DFT results

r2SCAN predicts that Al$_5$W in R32 (+1.2% [1-100] uniaxial strain) (remark: without LO-TO splitting) has an ω$_{max}$(Γ) of 416 1/cm.
Tersoff (force field) predicts that Ge5Si3 in R3m (remark: without LO-TO splitting) has an ω$_{max}$(Γ) of 437 1/cm.